NiSi (Pnma), randomly placed interstitial C atoms, 3.1 per 100 lattice sites, begun on the site that a learned potential chose by GGA-PBEsol (remark: the interstitials may not be on their most stable site; many defects may have changed form on relaxing) -> energy difference per interstitial, starting on the DFT-searched site instead of the original site -0.13 eV